Relaxed structures from a DFT study of AlH(CH3)2 adsorbed on Al/Rh-terminated RhAl(110) precovered with 5.9 Cl per nm²

They can include metastable forms and reference structures, such as a clean host or a free molecule. Learned potentials proposed many of the starting structures, and made any amorphous part.

A slab (Al33C2Cl6H7Rh32), relaxed in rev-vdW-DF2 with the first 32 atoms held:
80
Lattice="10.3569 0 0 -3.4523 9.7646 0 0 0 25" pbc="T T F"
Rh 0.863 1.221 6
Al 3.452 1.221 6
Rh 6.042 1.221 6
Al 8.631 1.221 6
Al 0 3.662 6
Rh 2.589 3.662 6
Al 5.178 3.662 6
Rh 7.768 3.662 6
Rh -0.863 6.103 6
Al 1.726 6.103 6
Rh 4.315 6.103 6
Al 6.905 6.103 6
Al -1.726 8.544 6
Rh 0.863 8.544 6
Al 3.452 8.544 6
Rh 6.042 8.544 6
Al 0 0 8.114
Rh 2.589 0 8.114
Al 5.178 0 8.114
Rh 7.768 0 8.114
Rh -0.863 2.441 8.114
Al 1.726 2.441 8.114
Rh 4.315 2.441 8.114
Al 6.905 2.441 8.114
Al -1.726 4.882 8.114
Rh 0.863 4.882 8.114
Al 3.452 4.882 8.114
Rh 6.042 4.882 8.114
Rh -2.589 7.324 8.114
Al 0 7.324 8.114
Rh 2.589 7.324 8.114
Al 5.179 7.324 8.114
Rh 0.87 1.208 10.201
Al 3.455 1.201 10.218
Rh 6.071 1.194 10.213
Al 8.645 1.231 10.238
Al 5.188 3.646 10.2
Al 0 3.665 10.189
Rh 2.588 3.669 10.191
Rh 7.771 3.661 10.213
Rh -0.872 6.112 10.172
Al 1.746 6.112 10.25
Rh 4.308 6.12 10.217
Al 6.895 6.101 10.229
Al -1.739 8.533 10.226
Rh 0.903 8.527 10.221
Rh 6.018 8.557 10.235
Al 3.448 8.53 10.29
Rh 4.373 2.378 12.149
Rh -0.776 2.458 12.194
Rh 5.977 4.842 12.196
Rh 0.876 4.865 12.173
Rh -2.524 7.226 12.227
Rh -0.814 9.67 12.208
Al 0.036 7.295 12.347
Rh 7.819 0.011 12.374
Al 1.774 2.408 12.388
Al 3.444 4.856 12.406
Al 8.619 4.884 12.418
Al -0.007 0.024 12.488
Al 6.963 2.379 12.48
Rh 2.64 7.288 12.506
Al 5.209 7.309 12.451
Al 1.701 9.763 12.551
H 7.94 0.556 13.911
Cl 3.06 3.251 14.283
Cl -0.59 4.182 14.316
Cl 1.328 0.297 14.365
Cl 6.493 3.548 14.385
Cl 6.499 7.148 14.381
H 1.637 5.978 14.605
Al 3.464 8.716 14.569
C 2.437 6.72 14.711
Cl 5.02 0.226 14.946
H 3.304 6.201 15.146
H 2.019 7.406 15.476
C 4.379 8.716 16.304
H 5.265 9.368 16.286
H 4.707 7.715 16.62
H 3.689 9.104 17.07

A slab (Al33C2Cl6H7Rh32), relaxed in rev-vdW-DF2 with the first 32 atoms held:
80
Lattice="10.3569 0 0 -3.4523 9.7646 0 0 0 25" pbc="T T F"
Rh 0.863 1.221 6
Al 3.452 1.221 6
Rh 6.042 1.221 6
Al 8.631 1.221 6
Al 0 3.662 6
Rh 2.589 3.662 6
Al 5.178 3.662 6
Rh 7.768 3.662 6
Rh -0.863 6.103 6
Al 1.726 6.103 6
Rh 4.315 6.103 6
Al 6.905 6.103 6
Al -1.726 8.544 6
Rh 0.863 8.544 6
Al 3.452 8.544 6
Rh 6.042 8.544 6
Al 0 0 8.114
Rh 2.589 0 8.114
Al 5.178 0 8.114
Rh 7.768 0 8.114
Rh -0.863 2.441 8.114
Al 1.726 2.441 8.114
Rh 4.315 2.441 8.114
Al 6.905 2.441 8.114
Al -1.726 4.882 8.114
Rh 0.863 4.882 8.114
Al 3.452 4.882 8.114
Rh 6.042 4.882 8.114
Rh -2.589 7.324 8.114
Al 0 7.324 8.114
Rh 2.589 7.324 8.114
Al 5.179 7.324 8.114
Rh 0.849 1.22 10.198
Al 3.452 1.226 10.187
Rh 6.062 1.204 10.185
Al 8.636 1.228 10.224
Al -0.002 3.663 10.22
Rh 2.58 3.68 10.199
Al 5.177 3.665 10.21
Rh 7.761 3.659 10.202
Rh -0.861 6.113 10.199
Rh 4.292 6.13 10.233
Al 6.884 6.12 10.248
Rh 0.88 8.526 10.218
Al -1.739 8.557 10.22
Rh 6.003 8.557 10.223
Al 1.73 6.115 10.262
Al 3.433 8.522 10.26
Rh 4.29 2.451 12.137
Rh 2.546 0.085 12.169
Rh 9.416 2.497 12.222
Rh 0.771 4.932 12.219
Rh 5.945 4.895 12.231
Rh 7.714 7.42 12.22
Rh 7.727 0.039 12.322
Al 8.583 4.913 12.342
Al 5.162 0.015 12.364
Al 1.69 2.466 12.391
Al 3.41 4.908 12.42
Al -0.035 7.347 12.445
Al 10.318 0.036 12.519
Al 6.888 2.44 12.504
Rh 2.548 7.364 12.452
Al 5.204 7.316 12.572
H 7.715 0.589 13.855
Cl 4.024 0.648 14.296
Cl 2.12 3.95 14.298
Cl 0.018 1.404 14.414
Cl 6.494 3.659 14.426
Cl -1.325 7.173 14.388
H 1.421 6.344 14.549
Al 3.642 8.653 14.576
C 2.08 7.198 14.72
Cl 5.457 7.295 14.975
H 1.453 7.957 15.215
H 2.817 6.795 15.443
H 6.155 0.684 16.202
C 3.455 9.649 16.254
H 7.875 0.351 16.501
H 3.184 8.977 17.084

A slab (Al33C2Cl6H7Rh32), relaxed in rev-vdW-DF2 with the first 32 atoms held:
80
Lattice="10.3569 0 0 -3.4523 9.7646 0 0 0 25" pbc="T T F"
Rh 0.863 1.221 6
Al 3.452 1.221 6
Rh 6.042 1.221 6
Al 8.631 1.221 6
Al 0 3.662 6
Rh 2.589 3.662 6
Al 5.178 3.662 6
Rh 7.768 3.662 6
Rh -0.863 6.103 6
Al 1.726 6.103 6
Rh 4.315 6.103 6
Al 6.905 6.103 6
Al -1.726 8.544 6
Rh 0.863 8.544 6
Al 3.452 8.544 6
Rh 6.042 8.544 6
Al 0 0 8.114
Rh 2.589 0 8.114
Al 5.178 0 8.114
Rh 7.768 0 8.114
Rh -0.863 2.441 8.114
Al 1.726 2.441 8.114
Rh 4.315 2.441 8.114
Al 6.905 2.441 8.114
Al -1.726 4.882 8.114
Rh 0.863 4.882 8.114
Al 3.452 4.882 8.114
Rh 6.042 4.882 8.114
Rh -2.589 7.324 8.114
Al 0 7.324 8.114
Rh 2.589 7.324 8.114
Al 5.179 7.324 8.114
Rh 0.885 1.223 10.205
Al 3.46 1.234 10.233
Rh 6.056 1.222 10.2
Al 8.636 1.223 10.227
Rh 2.592 3.664 10.213
Al 5.168 3.665 10.219
Rh 7.773 3.664 10.221
Rh -0.856 6.098 10.219
Al 1.72 6.108 10.204
Rh 4.306 6.116 10.206
Al 6.902 6.088 10.224
Al -1.751 8.528 10.206
Al 3.443 8.54 10.221
Rh 6.043 8.535 10.194
Rh 0.832 8.565 10.199
Al 0.016 3.648 10.26
Rh 7.696 0.009 12.206
Rh 4.324 2.417 12.216
Rh 6.047 4.828 12.202
Rh 0.928 4.88 12.222
Rh 2.569 7.308 12.189
Rh 7.689 7.327 12.212
Rh -0.803 2.357 12.264
Rh -0.918 9.761 12.299
Al -1.677 4.847 12.432
Al 3.459 4.895 12.43
Al -0.039 7.357 12.369
Al 6.902 9.74 12.357
Al 5.166 0.026 12.481
Al 6.926 2.448 12.472
Al 5.166 7.324 12.459
Al 1.723 2.45 12.69
H -0.583 8.903 13.652
Cl 1.117 6.638 14.28
Cl 8.213 2.507 14.422
Cl 4.596 4.709 14.418
Cl 8.155 6.005 14.353
Cl 4.85 8.537 14.405
H 1.703 3.625 14.595
Al 2.596 0.746 14.743
Cl 4.896 0.836 14.909
C 1.79 2.621 15.049
H 0.809 2.395 15.496
H 2.525 2.801 15.86
H -2.66 9.26 16.061
C -1.579 9.431 16.204
H -1.095 8.444 16.257
H 2.006 0.163 17.179

A slab (Al33C2Cl6H7Rh32), relaxed in rev-vdW-DF2 with the first 32 atoms held:
80
Lattice="10.3569 0 0 -3.4523 9.7646 0 0 0 25" pbc="T T F"
Rh 0.863 1.221 6
Al 3.452 1.221 6
Rh 6.042 1.221 6
Al 8.631 1.221 6
Al 0 3.662 6
Rh 2.589 3.662 6
Al 5.178 3.662 6
Rh 7.768 3.662 6
Rh -0.863 6.103 6
Al 1.726 6.103 6
Rh 4.315 6.103 6
Al 6.905 6.103 6
Al -1.726 8.544 6
Rh 0.863 8.544 6
Al 3.452 8.544 6
Rh 6.042 8.544 6
Al 0 0 8.114
Rh 2.589 0 8.114
Al 5.178 0 8.114
Rh 7.768 0 8.114
Rh -0.863 2.441 8.114
Al 1.726 2.441 8.114
Rh 4.315 2.441 8.114
Al 6.905 2.441 8.114
Al -1.726 4.882 8.114
Rh 0.863 4.882 8.114
Al 3.452 4.882 8.114
Rh 6.042 4.882 8.114
Rh -2.589 7.324 8.114
Al 0 7.324 8.114
Rh 2.589 7.324 8.114
Al 5.179 7.324 8.114
Rh 0.86 1.213 10.195
Al 3.457 1.215 10.208
Rh 6.068 1.197 10.212
Al 8.64 1.227 10.227
Al -0.004 3.665 10.18
Rh 2.592 3.668 10.192
Al 5.187 3.661 10.209
Rh 7.754 3.669 10.213
Rh -0.871 6.117 10.209
Rh 4.3 6.112 10.211
Al 6.9 6.111 10.24
Al -1.731 8.54 10.216
Rh 0.899 8.52 10.235
Rh 6.022 8.553 10.202
Al 1.735 6.108 10.256
Al 3.44 8.529 10.283
Rh 4.389 2.391 12.156
Rh -0.805 2.452 12.168
Rh 0.867 4.832 12.165
Rh 5.977 4.892 12.237
Rh 7.74 7.383 12.24
Rh -0.806 9.724 12.17
Rh 7.826 0.007 12.366
Al 1.772 2.408 12.43
Al 3.435 4.855 12.439
Al 8.594 4.909 12.388
Al 5.221 7.304 12.37
Al -0.002 0.025 12.515
Al 6.946 2.4 12.497
Al 0.044 7.306 12.476
Rh 2.619 7.283 12.494
Al 5.16 0.01 12.572
H 7.886 0.62 13.877
Cl -0.546 4.046 14.238
Cl 3.224 3.356 14.31
Cl 1.294 0.666 14.366
Cl 6.577 3.681 14.394
Cl -1.249 7.225 14.396
Al 3.509 8.639 14.516
H 1.554 5.984 14.601
C 2.378 6.702 14.684
Cl 5.182 0.222 15.037
H 3.228 6.163 15.124
H 1.984 7.418 15.435
H 5.531 7.612 15.722
C 4.763 8.358 15.992
H 5.295 9.294 16.227
H 4.265 8.006 16.908

A slab (Al33C2Cl6H7Rh32), relaxed in rev-vdW-DF2 with the first 32 atoms held:
80
Lattice="10.3569 0 0 -3.4523 9.7646 0 0 0 25" pbc="T T F"
Rh 0.863 1.221 6
Al 3.452 1.221 6
Rh 6.042 1.221 6
Al 8.631 1.221 6
Al 0 3.662 6
Rh 2.589 3.662 6
Al 5.178 3.662 6
Rh 7.768 3.662 6
Rh -0.863 6.103 6
Al 1.726 6.103 6
Rh 4.315 6.103 6
Al 6.905 6.103 6
Al -1.726 8.544 6
Rh 0.863 8.544 6
Al 3.452 8.544 6
Rh 6.042 8.544 6
Al 0 0 8.114
Rh 2.589 0 8.114
Al 5.178 0 8.114
Rh 7.768 0 8.114
Rh -0.863 2.441 8.114
Al 1.726 2.441 8.114
Rh 4.315 2.441 8.114
Al 6.905 2.441 8.114
Al -1.726 4.882 8.114
Rh 0.863 4.882 8.114
Al 3.452 4.882 8.114
Rh 6.042 4.882 8.114
Rh -2.589 7.324 8.114
Al 0 7.324 8.114
Rh 2.589 7.324 8.114
Al 5.179 7.324 8.114
Rh 0.843 1.229 10.21
Al 3.438 1.224 10.201
Rh 6.025 1.221 10.177
Al 8.618 1.218 10.222
Al -0.007 3.659 10.227
Rh 2.578 3.678 10.207
Al 5.164 3.674 10.224
Rh 7.756 3.664 10.169
Rh -0.855 6.117 10.198
Rh 4.32 6.105 10.235
Al 6.904 6.118 10.241
Rh 0.856 8.541 10.207
Al 3.451 8.542 10.216
Rh 6.043 8.544 10.225
Al -1.725 8.556 10.237
Al 1.726 6.104 10.263
Rh 2.526 0.098 12.206
Rh 7.664 0.058 12.192
Rh 4.237 2.472 12.175
Rh 9.354 2.482 12.211
Rh 0.757 4.899 12.242
Rh 6.027 4.893 12.236
Rh 2.537 7.411 12.239
Al 8.596 4.915 12.308
Rh 7.727 7.41 12.26
Al 5.157 0.01 12.404
Al 1.681 2.477 12.445
Al 6.832 2.453 12.385
Al 0.002 0.015 12.467
Al 3.437 4.914 12.547
Al 0.014 7.32 12.506
Al 5.221 7.316 12.461
Cl 4.111 0.695 14.315
H 3.733 4.976 14.289
Cl 3.926 7.89 14.303
Cl 9.542 0.941 14.369
Cl 1.21 3.659 14.384
Cl -1.296 7.261 14.423
Cl 6.503 3.701 14.588
Al 4.624 4.644 15.739
H 6.203 6.715 15.862
H 3.262 2.471 16.237
C 5.554 6.162 16.556
C 3.722 3.284 16.812
H 4.86 6.882 17.016
H 2.929 3.758 17.413
H 6.194 5.761 17.362
H 4.443 2.837 17.517

A slab (Al33C2Cl6H7Rh32), relaxed in rev-vdW-DF2 with the first 32 atoms held:
80
Lattice="10.3569 0 0 -3.4523 9.7646 0 0 0 25" pbc="T T F"
Rh 0.863 1.221 6
Al 3.452 1.221 6
Rh 6.042 1.221 6
Al 8.631 1.221 6
Al 0 3.662 6
Rh 2.589 3.662 6
Al 5.178 3.662 6
Rh 7.768 3.662 6
Rh -0.863 6.103 6
Al 1.726 6.103 6
Rh 4.315 6.103 6
Al 6.905 6.103 6
Al -1.726 8.544 6
Rh 0.863 8.544 6
Al 3.452 8.544 6
Rh 6.042 8.544 6
Al 0 0 8.114
Rh 2.589 0 8.114
Al 5.178 0 8.114
Rh 7.768 0 8.114
Rh -0.863 2.441 8.114
Al 1.726 2.441 8.114
Rh 4.315 2.441 8.114
Al 6.905 2.441 8.114
Al -1.726 4.882 8.114
Rh 0.863 4.882 8.114
Al 3.452 4.882 8.114
Rh 6.042 4.882 8.114
Rh -2.589 7.324 8.114
Al 0 7.324 8.114
Rh 2.589 7.324 8.114
Al 5.179 7.324 8.114
Rh 0.837 1.238 10.207
Al 3.436 1.231 10.22
Rh 6.06 1.2 10.195
Al 8.628 1.209 10.246
Al 0.018 3.667 10.246
Rh 2.582 3.659 10.205
Al 5.169 3.662 10.213
Rh 7.787 3.658 10.196
Rh -0.873 6.111 10.221
Al 1.72 6.11 10.197
Rh 4.326 6.104 10.205
Al 6.914 6.092 10.231
Al 3.461 8.534 10.217
Rh 6.04 8.536 10.211
Rh 0.847 8.563 10.209
Al -1.739 8.56 10.252
Rh 2.547 0.105 12.246
Rh 4.322 2.431 12.174
Rh 6.083 4.798 12.207
Rh 0.92 4.897 12.198
Rh 2.595 7.301 12.162
Rh 7.728 0.032 12.308
Rh 7.682 7.332 12.255
Al 0.038 0.01 12.387
Al 6.914 2.427 12.368
Rh -0.845 2.457 12.362
Al 3.453 4.872 12.437
Al 5.183 7.303 12.438
Al -0.074 7.388 12.366
Al 1.748 9.755 12.408
Al -1.697 4.848 12.493
Al 1.693 2.493 12.783
H -0.866 3.012 13.908
Cl 1.025 6.593 14.227
Cl 4.03 0.176 14.345
Cl 4.733 4.914 14.352
Cl 8.143 6.046 14.401
Cl 4.357 8.31 14.397
Al 8.742 1.316 14.601
Cl 2.066 2.911 14.899
H 6.445 2.661 14.979
H -2.99 9.494 15.135
C 7.164 2.042 15.544
C 10.117 0.392 15.672
H 6.585 1.227 16.008
H 0.375 1.152 16.177
H 7.545 2.687 16.356
H 6.162 9.542 16.435

A slab (Al33C2Cl6H7Rh32), relaxed in rev-vdW-DF2 with the first 32 atoms held:
80
Lattice="10.3569 0 0 -3.4523 9.7646 0 0 0 25" pbc="T T F"
Rh 0.863 1.221 6
Al 3.452 1.221 6
Rh 6.042 1.221 6
Al 8.631 1.221 6
Al 0 3.662 6
Rh 2.589 3.662 6
Al 5.178 3.662 6
Rh 7.768 3.662 6
Rh -0.863 6.103 6
Al 1.726 6.103 6
Rh 4.315 6.103 6
Al 6.905 6.103 6
Al -1.726 8.544 6
Rh 0.863 8.544 6
Al 3.452 8.544 6
Rh 6.042 8.544 6
Al 0 0 8.114
Rh 2.589 0 8.114
Al 5.178 0 8.114
Rh 7.768 0 8.114
Rh -0.863 2.441 8.114
Al 1.726 2.441 8.114
Rh 4.315 2.441 8.114
Al 6.905 2.441 8.114
Al -1.726 4.882 8.114
Rh 0.863 4.882 8.114
Al 3.452 4.882 8.114
Rh 6.042 4.882 8.114
Rh -2.589 7.324 8.114
Al 0 7.324 8.114
Rh 2.589 7.324 8.114
Al 5.179 7.324 8.114
Rh 0.861 1.215 10.194
Al 3.471 1.226 10.217
Rh 6.062 1.192 10.204
Al 8.64 1.214 10.219
Al -0.004 3.66 10.188
Rh 2.598 3.663 10.198
Al 5.189 3.671 10.222
Rh 7.758 3.672 10.171
Rh -0.857 6.104 10.212
Rh 4.297 6.115 10.25
Al 6.906 6.117 10.232
Al -1.717 8.542 10.203
Rh 0.9 8.52 10.228
Rh 6.019 8.542 10.209
Al 1.733 6.101 10.268
Al 3.444 8.523 10.289
Rh -0.837 2.428 12.169
Rh 4.426 2.422 12.198
Rh 0.872 4.793 12.193
Rh 6.162 4.846 12.228
Rh -2.569 7.397 12.202
Rh -0.787 9.738 12.156
Al 1.774 2.405 12.392
Al 6.95 2.406 12.356
Al 3.439 4.868 12.433
Al 8.628 4.888 12.416
Rh 4.392 9.745 12.375
Al 0.015 0.017 12.468
Al 5.171 0.022 12.546
Al 0.072 7.295 12.461
Rh 2.611 7.293 12.479
Al 5.222 7.303 12.471
H 7.811 0.693 13.846
Cl 1.394 0.907 14.303
Cl 3.584 3.527 14.335
Cl -0.647 4.088 14.313
Cl 5.802 6.098 14.393
Cl -1.157 7.374 14.389
Al 3.463 8.692 14.545
H 1.61 5.983 14.581
C 2.355 6.78 14.693
Cl 5.09 0.286 14.961
H 3.225 6.319 15.183
H 1.848 7.473 15.395
H 5.607 8.529 15.981
C 4.544 8.729 16.176
H 4.47 9.743 16.603
H 4.197 8.015 16.938

A slab (Al32Cl6Rh32), relaxed in rev-vdW-DF2 with the first 32 atoms held:
70
Lattice="10.3569 0 0 -3.4523 9.7646 0 0 0 25" pbc="T T F"
Rh 0.863 1.221 6
Al 3.452 1.221 6
Rh 6.042 1.221 6
Al 8.631 1.221 6
Al 0 3.662 6
Rh 2.589 3.662 6
Al 5.178 3.662 6
Rh 7.768 3.662 6
Rh -0.863 6.103 6
Al 1.726 6.103 6
Rh 4.315 6.103 6
Al 6.905 6.103 6
Al -1.726 8.544 6
Rh 0.863 8.544 6
Al 3.452 8.544 6
Rh 6.042 8.544 6
Al 0 0 8.114
Rh 2.589 0 8.114
Al 5.178 0 8.114
Rh 7.768 0 8.114
Rh -0.863 2.441 8.114
Al 1.726 2.441 8.114
Rh 4.315 2.441 8.114
Al 6.905 2.441 8.114
Al -1.726 4.882 8.114
Rh 0.863 4.882 8.114
Al 3.452 4.882 8.114
Rh 6.042 4.882 8.114
Rh -2.589 7.324 8.114
Al 0 7.324 8.114
Rh 2.589 7.324 8.114
Al 5.179 7.324 8.114
Rh 0.862 1.216 10.201
Al 3.463 1.231 10.233
Rh 6.045 1.209 10.197
Al 8.637 1.201 10.247
Al -0.002 3.658 10.193
Rh 2.605 3.658 10.209
Al 5.188 3.67 10.238
Rh 7.759 3.67 10.175
Rh -0.858 6.101 10.212
Rh 4.322 6.094 10.227
Al 6.907 6.111 10.242
Al -1.711 8.546 10.211
Rh 0.869 8.543 10.205
Al 3.456 8.534 10.222
Rh 6.049 8.528 10.197
Al 1.735 6.092 10.264
Rh -0.827 2.442 12.196
Rh 4.447 2.41 12.242
Rh 0.87 4.768 12.217
Rh 6.158 4.843 12.245
Rh 2.664 7.313 12.248
Rh -2.556 7.404 12.214
Rh -0.77 9.726 12.192
Rh 4.365 9.668 12.255
Al 1.788 2.396 12.392
Al 6.976 2.398 12.353
Al 8.619 4.898 12.414
Al 0.11 7.257 12.446
Al -0.011 0.031 12.451
Al 5.174 0.02 12.463
Al 3.404 4.892 12.494
Al 5.23 7.289 12.477
Cl 1.47 0.901 14.287
Cl -0.622 4.059 14.287
Cl 2.848 8.996 14.336
Cl 3.653 3.51 14.357
Cl 5.678 6.191 14.421
Cl -1.132 7.348 14.369
